[r2SCAN+SOC] ordered TiTa₀.₅Nb₀.₅C₂ (space group P4mm, No. 99), (110) surface plane, 4.4 Å thick layer (remark: doubtful: it includes the strain energy of another functional's geometry): E_surf = 1.89 J/m2
[DFT (PBEsol)] Sc₄AuGa₃ (space group P4/mmm, No. 123), (110) surface plane, 11.8 Å thick layer: E_surf = 1.32 J/m2
[PET-OMAD-S (machine-learned potential)] Ba₄AuAg₂ (space group C2/m, No. 12), (110) surface plane, 13.8 Å thick layer: E_surf = 0.40 J/m2
[rev-vdW-DF2] TaNb₂Si₂ (space group P4/mbm, No. 127), (100) surface plane, 13.4 Å thick layer (remark: doubtful: it includes the strain energy of another functional's geometry): E_surf = 2.68 J/m2
[optB88-vdW] TaNb2O6 (space group P42/mnm), (001) surface, 8.7 Å film (remark: doubtful: it includes the strain energy of another functional's geometry): E_surf = 1.39 J/m2
[r2SCAN meta-GGA] Ti₅FeN₆ (space group C2/m, No. 12), (010) surface plane, 4.5 Å thick layer (remark: not the ground state): E_surf = 3.26 J/m2
[r2SCAN+D3(BJ)-ATM] Mg₄ZnSn₃ (space group P4/mmm, No. 123), (110) surface plane, 6.8 Å thick layer: E_surf = 0.67 J/m2
[r2SCAN+rVV10] Ti₂RuCoSi₂ (space group Pmn2₁, No. 31), (100) surface plane, 5.7 Å thick layer: E_surf = 2.76 J/m2
[r2SCAN meta-GGA] Y₃PTe₂ (space group P-3m1, No. 164), (10-10) surface plane, 7.1 Å thick layer: E_surf = 1.09 J/m2
[EAM (force field)] Ti₆MoCu (space group I4/mmm, No. 139), (100) surface plane, 6.4 Å thick layer: E_surf = 1.45 J/m2
[DFT (PBEsol)] CrTiCN (space group P4mm, No. 99), (110) surface plane, 10.4 Å thick layer (remark: doubtful): E_surf = 1.31 J/m2
[HSEsol] FrAsH (space group C2/m, No. 12), (010) surface plane, 8.6 Å thick layer (remark: doubtful: it includes the strain energy of another functional's geometry): E_surf = 0.37 J/m2
[MACE-MPA-0+D3(BJ) (machine-learned potential)] ordered Cd₀.₇₅Zn₀.₂₅S₀.₅Te₀.₅ (space group P3m1, No. 156), (11-20) surface plane, 4.3 Å thick layer: E_surf = 0.34 J/m2
[PET-MAD-S 1.6 (machine-learned potential)] Sc₃AgIn₂ (space group P4/mmm, No. 123), (110) surface plane, 9.5 Å thick layer: E_surf = 1.15 J/m2
[vdW-DF2] Ta₂NbGe₂ (space group P4/mbm, No. 127), (100) surface plane, 10.2 Å thick layer: E_surf = 1.51 J/m2
[HSEsol] NiCuAl (space group Cmcm, No. 63), (010) surface plane, 17.6 Å thick layer (remark: doubtful: it includes the strain energy of another functional's geometry): E_surf = 2.24 J/m2
[HSE06 hybrid DFT] FeRhS₄ (space group P2₁/c, No. 14), (010) surface plane, 11.0 Å thick layer (remark: doubtful: it includes the strain energy of another functional's geometry): E_surf = 0.18 J/m2
[r2SCAN+D3(BJ)-ATM] BiAlTe3 (space group P21/m), (001) surface, 21.4 Å film: E_surf = 0.40 J/m2
[rMS-RPBEl] NaAuSe2 (space group P21/c), (010) surface, 12.5 Å film (remark: doubtful: it includes the strain energy of another functional's geometry): E_surf = 0.59 J/m2
[DFT-LDA] potassium hexafluoroplatinate(V) (space group R-3, No. 148), (11-20) surface plane, 3.7 Å thick layer (remark: doubtful: it includes the strain energy of another functional's geometry): E_surf = 0.29 J/m2
[DFT (PBEsol)] Zn₃S₂Te (space group P6₃mc, No. 186), (10-10) surface plane, 3.4 Å thick layer: E_surf = 0.49 J/m2
[DFT (PBEsol)] SrScAgSSe₂ (space group Cmcm, No. 63), (110) surface plane, 7.7 Å thick layer: E_surf = 0.63 J/m2
[DFT (PBEsol)] HfTa₄Nb₅ (space group P4/mmm, No. 123), (101) surface plane, 12.9 Å thick layer: E_surf = 2.52 J/m2
[r2SCAN meta-GGA] Ag₃Ga₂ (space group R-3, No. 148), (0001) surface plane, 10.7 Å thick layer: E_surf = 0.59 J/m2
[DFT (PBEsol)] InAuZrTe3 (space group Cmcm), (010) surface, 14.9 Å film: E_surf = 0.15 J/m2
[DFT (PBEsol)] SrCu3Ge2 (space group C2/m), (110) surface, 7.8 Å film: E_surf = 1.16 J/m2
[WC] ordered In₀.₅Ga₀.₂₅Al₀.₂₅Te (space group C2, No. 5), (100) surface plane, 10.5 Å thick layer (remark: doubtful: it includes the strain energy of another functional's geometry): E_surf = 0.36 J/m2
[mBEEF] HfNbMn2 (space group Fm-3m), (110) surface, 6.5 Å film (remark: doubtful: it includes the strain energy of another functional's geometry): E_surf = 2.26 J/m2
[optB86b-vdW] Mg₂LaPt (space group Cmcm, No. 63), (010) surface plane, 15.5 Å thick layer (remark: doubtful: it includes the strain energy of another functional's geometry): E_surf = 1.04 J/m2
[SevenNet-l3i5 (machine-learned potential)] ZnBi2O4 (space group C2/m), (010) surface, 5.1 Å film: E_surf = 0.61 J/m2
[DFT (PBEsol)] La₂IrPd (space group Fm-3m, No. 225), (110) surface plane, 7.6 Å thick layer: E_surf = 0.96 J/m2
[r2SCAN meta-GGA] CoNi₂Cu₅ (space group R3m, No. 160), (11-20) surface plane, 5.0 Å thick layer: E_surf = 2.11 J/m2